Calculated properties

PBEsol run on In2NAs (space group R3m), under -2% of biaxial strain in the (0001) plane (on the ordered crystal's own axes) finished: density of states within about 0.4 eV of the Fermi level = 0.212 states/eV per atom
PBEsol run on tetragonal CeCu2Ge2 (cerium copper germanide) (space group I4/mmm), (100) slab, 8.2 Å film finished: work function = 4.01 eV
SevenNet-l3i5 (machine-learned potential) run on hexagonal CoAg intermetallic (space group P-6m2) finished: lowest optical phonon at the zone centre (negative if imaginary) = 90.72 cm⁻¹
PBE+D3 run on Al2H3P3O9 (space group P63/m), N substituting for O (2-fold site), 1 in 18 finished: net spin moment of the cell = 1 μB, largest spin moment on one atom = 0.859 μB
PBE run on orthorhombic PdSeS (space group Pca21), (010) slab, 17.6 Å film finished: work function = 4.33 eV
rVV10 run on trigonal ScGe2SbTe5 (space group P3m1), neutral Sb monovacancy, 36-atom cell, from the pure elements finished: defect formation energy = 1.11 eV
r2SCAN run on tetragonal ScTaO4 (scandium tantalum oxide) (space group I-4m2), (100) slab, 7.8 Å film finished: mean distance to the nearest neighbour = 1.943 Å, distance between the film's outermost nuclei = 6.683 Å, shortest distance between two atoms = 1.814 Å
LDA run on SrGaAl (space group P-6m2), (11-20) surface, 10.9 Å film finished: density of states within about 0.2 eV of the Fermi level = 0.869 states/eV per atom
PET-MAD-S 1.6 (machine-learned potential) run on cubic ordered Sn0.375Si0.125Ge0.5 (space group P-43m) finished: energy of formation = 0.05 eV per atom
PBE+D3(BJ) run on monoclinic BiSbS3 (space group C2/m) finished: volume = 24.0 Å³ per atom
PBEsol run on tetragonal ordered W0.5Mo0.5O3 (space group P4/nmm), neutral O monovacancy (next to 1 W), 32-atom cell finished: largest shift of a host atom = 0.594 Å
SCAN run on rhombohedral PbB2SnO6 (space group R-3), neutral B monovacancy, 40-atom cell finished: calculated widest gap near the Fermi level = 3.348 eV, calculated gap between filled and empty levels = 0.000 eV
HSE06@PBE run on orthorhombic ordered GeSe0.75Te0.25 (space group Cmc21), two-dimensional (2D) nanosheet, 1 layer finished: ionization potential = 4.57 eV
PBE run on trigonal NbSSe (space group P-3m1), substitutional Cl impurity at the Se site, 1 in 8 finished: density of states within about 0.4 eV of the Fermi level = 0.607 states/eV per atom
LDA run on orthorhombic InBr (indium bromide) (space group Cmcm), two-dimensional (2D) nanosheet, 3 layers finished: electron affinity = 3.53 eV
PW91 run on Al2S3 (space group R-3c), (10-10) surface, 7.0 Å film finished: electron affinity = 4.06 eV